Zn6S2Se3Te in P3m1 was studied in DFT (LDA) (remark: doubtful: it includes the strain energy of another functional's geometry), where its ΔH_f equals -0.68 eV atom⁻¹.